Relaxed structures from a DFT study of these cases:
- Si on Ga's site with added H near the interface of Al2SiO5 on GaN(0001)
- Si on Ga's site near the interface of Al2SiO5 on GaN(0001)

They can include metastable forms and reference structures, such as a clean host or a free molecule. Learned potentials proposed many of the starting structures, and made any amorphous part.

A periodic cell (Al30Ga74H4N75O76Si16, net moment 1 μB), relaxed in r2SCAN:
275
Lattice="11.4785 0 0 -0.4415 11.47 0 0.5053 -0.5656 23.5528" pbc="T T T"
N 3.588 0.924 0.03
N 7.238 8.607 0.042
N 0.997 10.135 0.038
N 0.469 1.663 0.059
N 2.695 3.964 0.086
N 8.075 5.553 0.075
N 10.283 7.847 0.063
N 9.383 10.871 0.075
Ga 8.459 0.724 0.496
Ga 5.386 1.496 0.494
Ga 3.636 7.535 0.534
Ga 10.687 3.003 0.648
Ga 7.571 3.734 0.55
Ga 4.507 4.516 0.577
Ga 1.418 5.297 0.633
Ga 9.876 6.005 0.612
Ga 6.697 6.827 0.62
Ga 5.849 9.835 0.564
Ga 2.82 10.554 0.592
Ga 2.244 2.193 0.69
Ga 0.587 8.331 0.657
Ga 8.936 9.081 0.724
Ga -0.33 11.378 0.717
N 8.472 0.687 2.479
N 5.398 1.447 2.478
N 7.597 3.742 2.521
N 3.615 7.561 2.532
N 5.847 9.878 2.535
N 2.294 2.192 2.618
N 10.691 2.979 2.594
N 4.51 4.497 2.551
N 1.429 5.294 2.589
N 9.824 6.038 2.572
N 6.725 6.81 2.58
N 0.565 8.33 2.592
N 8.946 9.097 2.643
N 2.76 10.615 2.557
N -0.344 11.376 2.635
Ga 6.716 0.188 3.166
Ga 3.647 0.922 3.195
Ga 8.911 2.465 3.172
Ga 5.832 3.229 3.163
Ga 2.753 3.995 3.198
Ga 11.142 4.765 3.215
Ga 8.045 5.527 3.184
Ga 4.947 6.288 3.152
Ga 1.888 7.061 3.237
Ga 10.276 7.814 3.231
Ga 7.156 8.591 3.209
Ga 4.08 9.337 3.179
Ga 1.006 10.114 3.236
Ga 9.351 10.897 3.225
Ga 0.529 1.699 3.251
N 6.72 0.184 5.134
N 8.925 2.462 5.132
N 5.828 3.238 5.137
N 4.949 6.289 5.116
N 3.634 0.925 5.158
N 0.542 1.694 5.2
N 2.754 3.991 5.172
N 11.142 4.759 5.164
N 8.04 5.53 5.157
N 1.882 7.061 5.196
N 10.274 7.827 5.182
N 7.155 8.583 5.177
N 4.073 9.338 5.159
N 0.991 10.119 5.187
N 9.366 10.886 5.175
Ga 11.576 -0.093 5.833
Ga 8.486 0.688 5.793
Ga 5.39 1.456 5.777
Ga 2.316 2.204 5.813
Ga 10.688 2.974 5.788
Ga 7.601 3.732 5.764
Ga 4.516 4.526 5.763
Ga 1.428 5.267 5.794
Ga 9.818 6.039 5.778
Ga 6.693 6.794 5.762
Ga 3.658 7.553 5.79
Ga 0.561 8.342 5.828
Ga 8.93 9.095 5.797
Ga 5.831 9.872 5.785
Ga 2.756 10.614 5.82
N 8.498 0.684 7.746
N 5.372 1.491 7.731
N 10.696 2.975 7.741
N 7.598 3.732 7.721
N 1.427 5.272 7.745
N 9.804 6.044 7.726
N 5.823 9.877 7.743
N 11.57 -0.103 7.804
N 2.325 2.215 7.789
N 4.536 4.66 7.777
N 6.555 6.754 7.775
N 3.751 7.455 7.796
N 0.591 8.346 7.787
N 8.917 9.071 7.757
N 2.759 10.59 7.792
Ga 6.715 0.213 8.343
Ga 8.035 5.521 8.314
Ga 3.643 0.912 8.421
Ga 0.527 1.696 8.4
Ga 8.938 2.468 8.378
Ga 5.829 3.266 8.372
Ga 2.744 4.018 8.403
Ga 11.136 4.756 8.361
Si 4.944 6.28 8.387
Ga 1.893 7.037 8.397
Ga 10.282 7.821 8.373
Ga 7.136 8.589 8.368
Ga 4.088 9.322 8.437
Ga 9.346 10.86 8.434
Ga 0.994 10.133 8.487
N 8.071 5.548 10.233
N 4.941 6.258 10.178
N 6.709 0.232 10.265
N 8.946 2.489 10.34
N 5.812 3.273 10.313
N 11.162 4.753 10.313
N 1.897 7.046 10.322
N 10.312 7.812 10.313
N 7.138 8.571 10.3
N 3.639 0.907 10.395
N 0.501 1.69 10.366
N 2.74 4.007 10.365
N 4.075 9.293 10.384
N 9.307 10.85 10.419
N 0.983 10.166 10.506
Ga 5.403 1.466 10.943
Ga 2.285 2.199 10.891
Ga 7.601 3.791 10.857
Ga 9.831 6.039 10.858
Ga 6.72 6.782 10.856
Ga 5.847 9.894 10.901
Ga 8.438 0.712 10.97
Ga 10.696 3.002 10.987
Ga 4.495 4.505 11.028
Ga 1.424 5.294 10.969
Ga 0.587 8.32 10.956
Ga 8.91 9.014 11.014
Ga 11.486 -0.067 11.064
Ga 3.635 7.523 11.077
Ga 2.815 10.585 11.136
H 8.969 8.613 12.487
O 6.776 6.39 12.637
O 6.02 10.387 12.6
O 7.561 3.837 12.703
O 9.775 5.679 12.702
O 8.346 1.096 12.839
O 5.453 1.821 12.801
O 2.228 2.106 12.754
O 3.596 7.018 12.837
O 1.006 8.168 12.766
O 11.083 0.379 12.918
O 11.092 3.163 12.895
O 4.171 4.175 12.897
O 1.175 5.457 12.864
O 3.316 10.392 12.899
Al 7.107 2.266 13.414
Al 0.611 1.787 13.524
Al 11.126 4.84 13.494
Al 8.166 5.435 13.5
Al 3.862 2.236 13.602
Al 2.159 6.669 13.765
Al 9.5 0.193 13.891
O 8.135 10.098 14.01
Si 6.446 10.094 14.09
Al 6.315 7.055 14.243
Si 0.559 8.817 14.188
Si 4.278 4.77 14.434
O 10.493 8.856 14.448
O 1.322 10.213 14.44
Si 2.871 10.785 14.383
O 3.459 0.885 14.632
O 8.092 7.047 14.567
O 5.91 8.663 14.589
O 5.563 5.602 14.837
Al 8.829 8.63 14.831
O 8.744 4.496 14.876
O 7.112 2.412 15.083
O 4.08 3.257 15.122
O 2.955 5.529 15.085
O 1.171 7.545 15.086
O 6.473 -0.272 15.16
O 0.787 1.738 15.197
O 11.188 5.257 15.267
O 9.725 0.757 15.473
O 3.549 10.276 15.848
Si 9.753 4.766 16.03
Al 0.101 6.761 16.432
O 8.618 9.22 16.408
Al 1.06 0.829 16.576
Si 6.67 2.448 16.577
Al 5.612 -0.361 16.651
O 5.298 1.535 16.833
Al 3.618 2.419 16.75
O 10.103 3.375 16.848
O 0.761 10.584 16.878
Al 9.489 1.377 17.016
O 1.78 3.526 16.961
Al 2.787 5.065 16.96
O 9.685 6.125 16.952
O 6.614 3.903 17.22
O 2.688 0.989 17.299
O 1.464 6.191 17.419
O 11.157 8.159 17.395
Al 2.656 10.647 17.398
O 7.766 1.607 17.523
Al 0.239 3.252 17.691
O 4.014 3.904 17.739
O 3.891 6.623 17.684
O 6.709 6.792 17.727
O 6.532 10.137 17.75
Si 8.145 9.704 17.821
O 11.309 1.399 17.881
Si 0.389 9.43 17.974
O 9.368 -0.278 18.221
Al 8.428 6.742 18.228
O 2.024 9.066 18.199
O 4.213 10.821 18.216
Al 2.413 7.335 18.45
Si 5.32 6.908 18.517
Al 5.565 4.092 18.593
O 8.443 8.453 18.819
O 11.315 4.112 19.147
Al 5.445 10.071 19.214
O 11.238 10.199 19.211
Al 10.745 0.155 19.252
O 8.822 5.311 19.268
O 4.963 8.313 19.269
Al 7.538 1.73 19.384
O 9.166 2.542 19.424
O 5.38 5.595 19.546
O 6.196 2.819 19.632
Si 9.759 4.089 19.652
O 7.095 0.08 19.959
O 2.065 6.96 20.05
O 10.679 0.901 20.903
O 5.351 10.025 21.078
O 1.744 -0.373 21.297
O 7.669 1.98 21.334
O 1.414 2.566 21.304
O 10.122 3.809 21.28
O 2.329 4.724 21.305
O 9.388 7.3 21.296
O 6.355 7.497 21.34
O 8.043 9.854 21.337
O 4.609 2.612 21.412
O 0.233 8.646 21.45
O 2.929 9.044 21.356
Al 9.438 2.14 21.543
Si 6.24 2.935 21.51
O 6.697 4.479 21.493
Al 5.67 5.876 21.502
O 0.278 6.02 21.468
Si 2.421 6.352 21.494
O 4.053 6.681 21.5
Al 4.609 8.439 21.527
Si 6.757 10.802 21.474
Al 0.461 4.231 21.572
Al 7.932 8.138 21.693
Al 0.83 0.989 21.757
Al 3.049 3.202 21.792
Si 1.521 9.591 21.814
Si 10.873 7.314 21.858
H 4.041 0.359 22.561
H 8.543 4.999 22.607
H 9.894 10.224 22.609
N 7.179 -0.34 23.248
N 9.467 1.934 23.433
N 6.316 2.692 23.413
N 2.314 6.522 23.367
N 11.693 4.169 23.513
N 5.475 5.717 23.527
N 4.632 8.738 23.491

A periodic cell (Al30Ga74H4N75O76Si16, charge +1), relaxed in r2SCAN:
275
Lattice="11.4785 0 0 -0.4415 11.47 0 0.5053 -0.5656 23.5528" pbc="T T T"
N 3.589 0.924 0.042
N 0.997 10.135 0.049
N 0.47 1.663 0.069
N 2.697 3.963 0.095
N 8.077 5.552 0.085
N 10.285 7.846 0.074
N 7.239 8.606 0.052
N 9.384 10.871 0.086
Ga 8.46 0.725 0.497
Ga 5.387 1.495 0.5
Ga 3.638 7.535 0.533
Ga 7.573 3.733 0.552
Ga 4.509 4.514 0.581
Ga 1.421 5.297 0.637
Ga 9.877 6.005 0.616
Ga 6.698 6.827 0.623
Ga 5.85 9.833 0.566
Ga 2.821 10.553 0.594
Ga 2.244 2.192 0.695
Ga 10.687 3.003 0.65
Ga 0.589 8.33 0.662
Ga 8.938 9.08 0.728
Ga -0.328 11.378 0.721
N 8.473 0.686 2.487
N 5.398 1.446 2.49
N 7.598 3.741 2.529
N 3.617 7.561 2.54
N 5.849 9.877 2.543
N 2.295 2.192 2.626
N 10.692 2.978 2.601
N 4.511 4.495 2.56
N 1.431 5.293 2.598
N 9.825 6.037 2.581
N 6.726 6.809 2.589
N 0.566 8.329 2.602
N 2.761 10.614 2.565
N -0.343 11.376 2.643
N 8.947 9.097 2.651
Ga 6.717 0.187 3.169
Ga 3.647 0.922 3.197
Ga 8.912 2.465 3.173
Ga 5.833 3.229 3.165
Ga 2.754 3.995 3.199
Ga 11.143 4.765 3.215
Ga 8.045 5.526 3.185
Ga 4.947 6.288 3.152
Ga 1.889 7.061 3.238
Ga 10.277 7.815 3.233
Ga 7.158 8.59 3.209
Ga 4.081 9.336 3.179
Ga 1.006 10.114 3.238
Ga 9.352 10.897 3.226
Ga 0.53 1.698 3.252
N 6.72 0.185 5.139
N 8.925 2.463 5.135
N 5.829 3.238 5.142
N 4.949 6.289 5.12
N 3.634 0.925 5.164
N 0.543 1.694 5.205
N 2.754 3.99 5.177
N 11.142 4.759 5.167
N 8.04 5.53 5.162
N 1.882 7.061 5.201
N 10.275 7.827 5.186
N 7.155 8.583 5.181
N 4.073 9.338 5.163
N 0.992 10.119 5.191
N 9.366 10.886 5.178
Ga 11.576 -0.092 5.831
Ga 8.486 0.688 5.793
Ga 5.391 1.456 5.777
Ga 2.316 2.204 5.813
Ga 10.688 2.974 5.787
Ga 7.602 3.732 5.764
Ga 4.516 4.526 5.762
Ga 1.428 5.267 5.793
Ga 9.818 6.038 5.776
Ga 6.692 6.794 5.76
Ga 3.659 7.553 5.789
Ga 0.561 8.342 5.826
Ga 8.93 9.095 5.795
Ga 5.832 9.871 5.785
Ga 2.757 10.614 5.82
N 8.498 0.684 7.744
N 5.373 1.491 7.731
N 10.697 2.974 7.739
N 7.599 3.73 7.721
N 1.428 5.27 7.742
N 9.805 6.042 7.723
N 5.824 9.876 7.742
N 11.571 -0.103 7.802
N 2.326 2.215 7.789
N 4.536 4.658 7.776
N 6.556 6.754 7.773
N 3.752 7.455 7.794
N 0.592 8.346 7.785
N 8.918 9.072 7.754
N 2.76 10.59 7.792
Ga 6.716 0.213 8.342
Ga 8.036 5.52 8.313
Ga 3.645 0.912 8.421
Ga 0.527 1.697 8.397
Ga 8.94 2.468 8.378
Ga 5.83 3.266 8.372
Ga 2.745 4.019 8.403
Ga 11.137 4.756 8.36
Si 4.945 6.279 8.386
Ga 1.893 7.035 8.394
Ga 10.282 7.819 8.369
Ga 7.136 8.589 8.367
Ga 4.09 9.32 8.436
Ga 9.346 10.861 8.43
Ga 0.994 10.133 8.483
N 8.072 5.547 10.229
N 4.941 6.257 10.175
N 6.709 0.233 10.26
N 8.947 2.489 10.336
N 5.811 3.273 10.309
N 11.163 4.753 10.307
N 1.895 7.047 10.315
N 10.311 7.812 10.304
N 7.137 8.572 10.297
N 3.639 0.907 10.39
N 0.503 1.692 10.358
N 2.741 4.009 10.361
N 4.075 9.293 10.379
N 9.307 10.852 10.409
N 0.982 10.167 10.495
Ga 5.404 1.465 10.944
Ga 2.286 2.201 10.89
Ga 7.601 3.791 10.859
Ga 9.831 6.04 10.857
Ga 6.722 6.781 10.856
Ga 5.846 9.894 10.903
Ga 8.438 0.712 10.97
Ga 10.697 3.003 10.986
Ga 4.496 4.506 11.031
Ga 1.423 5.295 10.971
Ga 0.584 8.32 10.952
Ga 8.91 9.017 11.01
Ga 11.486 -0.064 11.057
Ga 3.631 7.523 11.073
Ga 2.814 10.585 11.134
H 8.989 8.624 12.481
O 6.778 6.386 12.632
O 6.021 10.395 12.597
O 2.231 2.1 12.747
O 7.562 3.831 12.701
O 9.775 5.675 12.694
O 8.352 1.091 12.832
O 5.457 1.817 12.796
O 3.59 7.009 12.825
O 0.997 8.17 12.754
O 11.088 0.374 12.903
O 11.095 3.159 12.885
O 4.172 4.171 12.892
O 1.171 5.452 12.859
O 3.312 10.383 12.89
Al 7.112 2.26 13.417
Al 0.613 1.782 13.521
Al 11.121 4.835 13.498
Al 8.169 5.431 13.501
Al 3.865 2.227 13.602
Al 2.163 6.654 13.769
Al 9.504 0.181 13.887
O 8.137 10.088 14.003
Si 6.448 10.09 14.086
Al 6.317 7.05 14.242
Si 0.557 8.81 14.182
Si 4.284 4.76 14.434
O 10.491 8.849 14.444
O 1.323 10.204 14.435
Si 2.872 10.775 14.38
O 3.461 0.874 14.621
O 8.093 7.04 14.564
O 5.905 8.658 14.572
O 5.571 5.591 14.83
Al 8.83 8.623 14.836
O 8.767 4.486 14.864
O 7.121 2.409 15.085
O 4.085 3.248 15.118
O 2.962 5.522 15.081
O 1.174 7.537 15.074
O 6.479 -0.277 15.158
O 0.792 1.735 15.192
O 11.195 5.254 15.268
O 9.731 0.752 15.464
O 3.553 10.27 15.843
Si 9.76 4.761 16.033
Al 0.105 6.76 16.431
O 8.612 9.216 16.408
Al 1.069 0.835 16.578
Si 6.682 2.446 16.581
Al 5.619 -0.366 16.652
O 5.31 1.533 16.834
Al 3.632 2.417 16.756
O 10.108 3.375 16.855
O 9.685 6.123 16.949
O 0.766 10.588 16.876
Al 9.497 1.363 17.013
O 1.781 3.524 16.97
Al 2.789 5.062 16.966
O 6.624 3.901 17.224
O 2.699 0.989 17.295
O 1.468 6.192 17.418
O 11.159 8.163 17.383
Al 2.661 10.645 17.394
O 7.779 1.607 17.529
Al 0.241 3.253 17.704
O 4.024 3.905 17.736
O 3.894 6.623 17.69
O 6.71 6.791 17.733
Si 8.148 9.701 17.824
O 6.535 10.136 17.754
O 11.312 1.398 17.884
Si 0.393 9.431 17.97
O 9.376 -0.281 18.218
Al 8.431 6.741 18.23
O 2.027 9.064 18.195
O 4.216 10.817 18.214
Si 5.321 6.909 18.525
Al 2.415 7.335 18.451
Al 5.573 4.094 18.595
O 8.448 8.452 18.824
O 11.318 4.11 19.163
Al 5.447 10.072 19.218
O 11.246 10.196 19.212
Al 10.751 0.15 19.255
O 8.825 5.314 19.273
O 4.967 8.312 19.285
Al 7.539 1.728 19.387
O 9.163 2.545 19.453
O 6.198 2.82 19.64
O 5.383 5.594 19.554
Si 9.761 4.093 19.664
O 7.102 0.076 19.962
O 2.071 6.96 20.053
O 10.681 0.899 20.908
O 5.352 10.029 21.086
O 1.747 -0.372 21.31
O 7.662 1.969 21.349
O 1.415 2.566 21.316
O 10.123 3.816 21.295
O 2.331 4.723 21.316
O 9.391 7.294 21.309
O 4.611 2.604 21.424
O 6.356 7.495 21.352
O 2.929 9.041 21.369
O 8.046 9.854 21.352
Al 9.435 2.143 21.537
Si 6.24 2.931 21.514
O 6.696 4.475 21.506
Al 5.67 5.873 21.503
O 0.293 6.026 21.482
Si 2.418 6.352 21.498
O 4.052 6.679 21.513
Al 4.611 8.437 21.524
O 0.231 8.649 21.461
Si 6.759 10.803 21.481
Al 0.463 4.23 21.575
Al 7.934 8.136 21.698
Al 0.829 0.988 21.762
Al 3.051 3.2 21.797
Si 1.521 9.591 21.822
Si 10.876 7.315 21.866
H 4.043 0.36 22.573
H 8.546 4.999 22.617
H 9.894 10.225 22.62
N 7.18 -0.343 23.261
N 9.468 1.934 23.437
N 6.317 2.69 23.428
N 2.317 6.52 23.381
N 11.695 4.17 23.524
N 5.477 5.715 23.54
N 4.633 8.739 23.501

A periodic cell (Al30Ga74H4N75O76Si16, charge +2, net moment 1 μB), relaxed in r2SCAN:
275
Lattice="11.4785 0 0 -0.4415 11.47 0 0.5053 -0.5656 23.5528" pbc="T T T"
N 7.271 8.589 0.007
N 1.036 10.138 0.044
N 3.612 0.926 0.057
N 0.492 1.667 0.065
N 2.716 3.959 0.109
N 8.096 5.542 0.058
N 10.322 7.842 0.062
N 9.416 10.869 0.075
N 4.975 6.278 0.369
Ga 8.499 0.731 0.491
Ga 5.416 1.472 0.507
Ga 7.588 3.72 0.545
Ga 9.902 6.003 0.623
Ga 3.605 7.593 0.58
Ga 5.915 9.842 0.577
Ga 2.839 10.58 0.628
Ga 2.259 2.186 0.713
Ga 10.711 3.004 0.655
Ga 4.496 4.438 0.675
Ga 1.452 5.3 0.661
Ga 6.789 6.843 0.651
Ga 0.612 8.34 0.676
Ga 8.967 9.082 0.711
Ga -0.301 11.382 0.719
N 8.496 0.688 2.478
N 5.422 1.438 2.495
N 7.615 3.742 2.524
N 5.88 9.873 2.543
N 2.311 2.191 2.638
N 10.711 2.98 2.6
N 4.52 4.48 2.624
N 1.452 5.296 2.612
N 9.842 6.038 2.578
N 6.759 6.812 2.606
N 3.631 7.576 2.567
N 0.584 8.333 2.607
N 8.966 9.097 2.633
N 2.783 10.617 2.581
N -0.322 11.375 2.639
Ga 6.745 0.186 3.177
Ga 3.667 0.926 3.215
Ga 8.931 2.466 3.175
Ga 5.862 3.215 3.19
Ga 2.756 3.988 3.24
Ga 11.159 4.765 3.224
Ga 8.069 5.517 3.203
Ga 4.969 6.29 3.172
Ga 10.292 7.817 3.238
Ga 7.187 8.595 3.23
Ga 4.11 9.349 3.205
Ga 9.373 10.896 3.224
Ga 0.544 1.696 3.261
Ga 1.899 7.064 3.262
Ga 1.023 10.117 3.252
N 6.735 0.182 5.141
N 8.937 2.462 5.133
N 4.963 6.293 5.13
N 3.647 0.926 5.173
N 0.553 1.693 5.207
N 5.845 3.234 5.155
N 2.761 3.99 5.2
N 11.153 4.761 5.17
N 8.053 5.529 5.169
N 1.894 7.064 5.213
N 10.286 7.829 5.186
N 7.171 8.584 5.188
N 4.09 9.342 5.175
N 1.005 10.12 5.197
N 9.379 10.885 5.174
Ga 11.586 -0.092 5.838
Ga 8.5 0.688 5.797
Ga 5.406 1.452 5.79
Ga 2.325 2.2 5.826
Ga 10.699 2.974 5.792
Ga 7.617 3.729 5.776
Ga 4.53 4.526 5.772
Ga 1.435 5.27 5.809
Ga 9.829 6.04 5.785
Ga 6.707 6.795 5.775
Ga 3.671 7.557 5.804
Ga 0.57 8.345 5.837
Ga 8.944 9.097 5.806
Ga 5.849 9.873 5.802
Ga 2.768 10.615 5.833
N 8.504 0.684 7.745
N 5.382 1.487 7.737
N 10.702 2.974 7.74
N 7.606 3.731 7.725
N 9.809 6.045 7.727
N 11.577 -0.104 7.802
N 2.33 2.213 7.794
N 4.543 4.66 7.778
N 1.431 5.275 7.751
N 6.563 6.758 7.78
N 3.756 7.459 7.801
N 0.594 8.348 7.789
N 8.923 9.072 7.76
N 5.832 9.876 7.753
N 2.766 10.589 7.8
Ga 8.04 5.521 8.319
Ga 6.724 0.212 8.356
Ga 3.651 0.913 8.425
Ga 0.53 1.696 8.4
Ga 8.945 2.466 8.382
Ga 5.837 3.264 8.373
Ga 2.748 4.019 8.402
Ga 11.139 4.756 8.363
Si 4.949 6.282 8.39
Ga 1.895 7.041 8.403
Ga 10.286 7.82 8.379
Ga 7.144 8.592 8.384
Ga 4.097 9.324 8.449
Ga 9.351 10.862 8.432
Ga 0.998 10.133 8.49
N 8.068 5.547 10.233
N 4.939 6.261 10.175
N 6.713 0.23 10.274
N 8.945 2.488 10.337
N 5.811 3.27 10.305
N 11.159 4.753 10.305
N 1.891 7.055 10.322
N 10.309 7.811 10.312
N 7.14 8.575 10.316
N 3.64 0.912 10.388
N 0.502 1.689 10.359
N 2.737 4.009 10.354
N 4.076 9.299 10.391
N 9.307 10.854 10.403
N 0.979 10.165 10.5
Ga 5.405 1.466 10.944
Ga 2.284 2.202 10.885
Ga 7.598 3.788 10.858
Ga 9.828 6.038 10.857
Ga 6.719 6.781 10.859
Ga 5.846 9.897 10.928
Ga 8.443 0.712 10.974
Ga 10.695 3.002 10.978
Ga 4.496 4.506 11.012
Ga 1.42 5.297 10.958
Ga 0.579 8.322 10.966
Ga 8.916 9.022 11.02
Ga 11.481 -0.068 11.055
Ga 3.63 7.527 11.076
Ga 2.809 10.594 11.128
H 9.034 8.677 12.499
O 6.753 6.375 12.632
O 5.985 10.395 12.629
O 2.224 2.084 12.743
O 7.548 3.822 12.698
O 9.759 5.663 12.692
O 8.348 1.079 12.838
O 5.452 1.813 12.798
O 1.149 5.468 12.836
O 3.563 7.028 12.829
O 0.957 8.178 12.784
O 11.067 0.359 12.899
O 11.09 3.152 12.876
O 4.163 4.171 12.86
O 3.28 10.439 12.894
Al 7.11 2.252 13.415
Al 0.597 1.766 13.502
Al 11.117 4.829 13.474
Al 8.149 5.433 13.488
Al 3.859 2.231 13.583
Al 2.116 6.687 13.748
Al 9.489 0.163 13.9
O 8.104 10.078 14.033
Si 6.416 10.076 14.116
Al 6.299 7.046 14.242
Si 0.52 8.829 14.213
Si 4.244 4.774 14.393
O 1.289 10.23 14.439
Si 2.834 10.807 14.383
O 8.077 7.044 14.55
O 10.46 8.879 14.516
O 5.87 8.643 14.594
O 3.453 0.907 14.658
O 5.516 5.608 14.828
O 8.687 4.487 14.868
Al 8.793 8.623 14.874
O 2.895 5.503 15.018
O 7.133 2.331 15.091
O 4.066 3.263 15.087
O 1.133 7.548 15.098
O 6.457 -0.311 15.214
O 0.748 1.676 15.171
O 11.161 5.23 15.243
O 9.707 0.697 15.495
O 3.503 10.273 15.838
Si 9.725 4.735 15.997
Al 11.537 6.742 16.439
O 8.512 9.156 16.464
Al 0.972 0.762 16.555
Si 6.647 2.411 16.569
Al 5.531 -0.335 16.657
Al 3.521 2.372 16.663
O 5.254 1.524 16.831
O 10.059 3.338 16.802
O 1.726 3.483 16.842
Al 2.711 5.02 16.861
O 9.673 6.099 16.922
O 0.686 10.521 16.88
Al 9.442 1.344 17.027
O 6.544 3.885 17.163
O 2.612 0.943 17.266
O 1.435 6.158 17.403
Al 2.575 10.613 17.373
O 3.86 6.584 17.46
O 6.74 6.817 17.529
O 11.098 8.107 17.457
O 7.738 1.643 17.586
Al 11.681 3.224 17.618
O 3.909 3.853 17.694
O 11.271 1.382 17.872
Si 8.112 9.696 17.884
O 6.513 10.189 17.883
Si 0.339 9.387 18.009
O 9.365 -0.305 18.221
Al 8.434 6.755 18.161
Si 5.303 6.892 18.206
O 1.984 9.023 18.189
O 4.134 10.785 18.204
Al 2.437 7.299 18.383
Al 5.458 4.017 18.489
O 8.39 8.422 18.875
O 11.325 4.182 19.024
O 4.883 8.192 19.081
Al 5.293 9.888 19.131
O 11.22 10.19 19.244
Al 10.724 0.153 19.266
O 8.8 5.344 19.267
O 5.368 5.61 19.295
O 9.223 2.606 19.427
Al 7.562 1.923 19.453
Si 9.813 4.157 19.615
O 6.142 2.936 19.677
O 2.236 6.927 20.014
O 7.41 0.353 20.234
O 10.694 0.941 20.906
O 5.474 10.008 20.937
Al 5.603 6.021 20.994
O 10.23 3.888 21.243
O 1.762 -0.357 21.307
O 1.44 2.581 21.327
O 2.431 4.711 21.33
O 9.474 7.239 21.295
O 6.392 7.533 21.26
O 7.724 2.479 21.377
O 0.313 8.636 21.442
O 3 9.107 21.352
O 8.133 9.812 21.361
Al 9.473 2.232 21.521
O 4.598 2.409 21.464
O 0.456 6.059 21.488
Si 2.435 6.343 21.497
Si 6.871 10.79 21.462
Si 6.148 2.998 21.587
Al 0.539 4.234 21.609
O 4.107 6.715 21.596
Al 8.006 8.1 21.639
Al 4.643 8.505 21.635
O 6.17 4.615 21.72
Al 0.839 1.002 21.756
Al 3.095 3.162 21.812
Si 1.571 9.616 21.819
Si 10.955 7.313 21.863
H 4.069 0.386 22.589
H 8.602 5.013 22.59
H 9.917 10.23 22.608
N 7.219 -0.359 23.245
N 9.494 1.944 23.422
N 2.349 6.531 23.396
N 6.31 2.687 23.47
N 11.727 4.179 23.532
N 4.676 8.771 23.529
